First-principles data

Task: estimate the DFT-PBEsol result for VMn2Si (P4/mmm, No. 123) ((001) plane strained biaxially by -1.5%).
Answer: net moment 0.17 μB/atom

Task: estimate the WC result for LaCr4Se8 (R-3m, No. 166) (FM).
Answer: net moment 0.85 μB/atom